With r2SCAN, we obtain for Pd3PtAg2 (P21/m) a width of the hyperbolic region of 0.00 eV and an average interband ε₂ between 800 and 2500 nm of 45.
Calculations on LaFeTeO₆ (P3̄1c, no. 163) with r2SCAN+U shifted to the HSE06 gap yield a refractive index in the long-wavelength limit of 1.94, an ε∞ of 3.76, a refractive index at a wavelength of 589 nm of 1.98, a long-wavelength birefringence of 0.051, an optical birefringence at 589 nm of 0.060 and an Abbe value of 30.
With r2SCAN, we obtain for AgZrF₆ (P1̄, no. 2) a minimum zirconium–fluorine bond distance d_min of 1.98 angstrom and a minimum silver–fluorine bond distance d_min of 2.11 angstrom.
Calculations on CsMo₂O₃(PO₄)₂ (P2₁/c, no. 14) with r2SCAN+U yield an enthalpy of formation of -2.3 eV/atom.
Calculations on MoP₂O₇ (P2₁, no. 4) with r2SCAN+U yield a Curie point of 14 K, a magnetic transition temperature from mean-field theory (MFT) of 20 K, a θCW of 20 K, a magnon bandwidth W of 9.6 meV, a spin-wave stiffness constant D of 21 meV Å² and a micromagnetic exchange stiffness of 0.12 pJ/m.
With r2SCAN, we obtain for K2Tl2SnO6 (C2/m) a Sn 5s electron count per atom (filled states) of 0.7, a Sn 5s-band center vs. VBM (occupied states) of -5.63 eV, a Sn 5p electron count per atom (filled states) of 0.9, a Sn 5p-band center vs. VBM (occupied states) of -3.07 eV, an O 2p electron count per atom (filled states) of 5.0 and an O 2p-band center vs. VBM (occupied states) of -1.72 eV.
With r2SCAN, we obtain for Cu₅MgO₈ (F4̄3m, no. 216) an electron effective mass for density of states calculations of 2.4 m₀, a Nc at 300 K of 9.5e+19 cm^-3, a spacing of the two lowest conduction bands in the spin channel of the CBM of 0.52 eV, a hole effective mass mh* of 2.7 m₀, a hole density-of-states effective mass of 8.4 m₀ and a Nv at 300 K of 6.1e+20 cm^-3.
Calculations on Sr₃AuIn (C2/m, no. 12) with r2SCAN yield a principal component of the electric field gradient at the indium site of 8.02 ×10²¹ V/m², a ηQ(In) of 0.23, an unsigned quadrupole coupling constant (QCC) of In of 150 MHz and a highest pure quadrupole resonance frequency of indium of 24.8 MHz.